Computed values

With RPBE ΔSCF on r2SCAN+rVV10 geometries, we obtain for a surface Pd atom (bonded to H and 9 Pd; 0.1 Å above the adsorbate-free surface's top heavy atom; one of 2 alike) beside reacted SiH2I2 (split into SiH (on Pd), H (on Pd) and 2 × I (on Pd)) on clean Pd(111) surface (adsorbed at an areal density of 0.95/nm²) (remark: its lab check passed, but had no case like this; other products may be lower) a Pd 3d5/2 binding energy (referenced to the Fermi level, calibrated to one measured line) of 335.03 eV and a ΔBE(Pd 3d5/2) vs. the substrate peak of -0.06 eV.